Simulation summary

Crystal	Case	Theory	Remark	Result
gaseous ReO2Br	name: bromodioxorhenium	ωB97X-D3(BJ)	-	stockholder (Hirshfeld) charge on Re 0.55 e; Hirshfeld charge on each O atom -0.26 e; stockholder (Hirshfeld) charge on Br -0.03 e
gaseous ReI5⁻	quartet, anion of: rhenium pentaiodide	ωB97X-D3(BJ)	-	stockholder (Hirshfeld) charge on Re 0.15 e; lowest Hirshfeld (stockholder) charge at any one iodine centre -0.25 e; maximum Hirshfeld atomic charge q_max(I) -0.14 e; Hirshfeld spin density on Re 2.28; lowest integrated spin density on a single I atom (Hirshfeld partitioning) 0.14; most positive spin population of an individual iodine atom from Hirshfeld analysis 0.17
gaseous ReOF3⁻	doublet, anion of: trifluorooxorhenium	ωB97X-D3(BJ)	-	stockholder (Hirshfeld) charge on Re 0.30 e; stockholder (Hirshfeld) charge on O -0.36 e; lowest Hirshfeld (stockholder) charge at any one fluorine centre -0.32 e; maximum Hirshfeld atomic charge q_max(F) -0.31 e; Hirshfeld spin density on Re 0.89; Hirshfeld spin density on O -0.05
gaseous ReMe3⁻	quartet, anion of: trimethylrhenium	ωB97X-D3(BJ)	-	stockholder (Hirshfeld) charge on Re 0.03 e; min. Hirshfeld charge per Me ligand -0.39 e; q_max (Hirshfeld, single CH3 ligand) -0.31 e; Hirshfeld spin density on Re 2.74; minimum stockholder (Hirshfeld) spin population summed over the atoms of one methyl ligand 0.08; max. Hirshfeld spin population per Me ligand 0.09
gaseous Re(O)H	name: hydridooxorhenium	ωB97X-D3(BJ)	a ground state's spin is unsure	stockholder (Hirshfeld) charge on Re 0.33 e; stockholder (Hirshfeld) charge on O -0.25 e; stockholder (Hirshfeld) charge on H -0.08 e; Hirshfeld spin density on Re 1.91; Hirshfeld spin density on O 0.06; Hirshfeld spin density on H 0.03
gaseous Re(O)H⁺	doublet, cation of: hydridooxorhenium	ωB97X-D3(BJ)	a ground state's spin is unsure	stockholder (Hirshfeld) charge on Re 1.02 e; stockholder (Hirshfeld) charge on O -0.04 e; stockholder (Hirshfeld) charge on H 0.02 e; Hirshfeld spin density on Re 1.03; Hirshfeld spin density on O -0.03; Hirshfeld spin density on H 0.00
gaseous ReS⁺	quintet, cation of: rhenium monosulfide	ωB97X-D3(BJ)	-	stockholder (Hirshfeld) charge on Re 0.85 e; stockholder (Hirshfeld) charge on S 0.15 e; Hirshfeld spin density on Re 4.05; Hirshfeld spin density on S -0.05
gaseous ReOF2	name: difluorooxorhenium	ωB97X-D3(BJ)	-	stockholder (Hirshfeld) charge on Re 0.61 e; stockholder (Hirshfeld) charge on O -0.23 e; Hirshfeld charge on each F atom -0.19 e; Hirshfeld spin density on Re 0.90; Hirshfeld spin density on O -0.04; Hirshfeld spin on each F 0.07